Simulation summary

1. anti-Ruddlesden-Popper Ca<sub>4</sub>Sb<sub>2</sub>O, Va<sub>Sb</sub> defect, in the growth limit that most favours this defect: r2SCAN+rVV10 with HSE06 band edges (remark: further charges may be stable) formation energy at the VBM for charge state +3 -0.75 eV, formation energy at the VBM for charge state +2 -0.93 eV, formation energy at the VBM for charge state +1 -0.34 eV, formation energy at the VBM for charge state 0 1.19 eV
2. rocksalt PbTe, Pb<sub>Te</sub> defect, in the growth limit that most favours this defect: r2SCAN+rVV10 with HSE06 band edges formation energy at the VBM for charge state +4 -0.14 eV, formation energy at the VBM for charge state +3 0.51 eV, formation energy at the VBM for charge state +1 1.00 eV, formation energy at the VBM for charge state 0 1.49 eV, formation energy at the VBM for charge state -1 1.95 eV, formation energy at the VBM for charge state -2 2.43 eV
3. V<sub>2</sub>Zr<sub>2</sub>C<sub>3</sub> (001) surface (C2/m), V termination above C: r2SCAN meta-GGA surface energy 2.38 J/m²
4. SnV4S8 (F-43m), (100) surface, ending in 2 S over 2 S and 2 V: r2SCAN meta-GGA surface energy 0.35 J/m²